First-principles data

We ran DFT-r2SCAN on SiO2-Al2O3 glass (molar ratio 92.5:7.5) (remark: a learned potential made the glass) and found that its calculated E_gap (incl. tail states) is 5.20 eV.
We ran r²SCAN with HSE06's shift on amorphous Ge25Se40Te35 (remark: a learned potential made the glass; this method failed a lab check: Tauc gap, between like materials) and found that its calculated optical band gap Eg from the Tauc plot is 1.05 eV.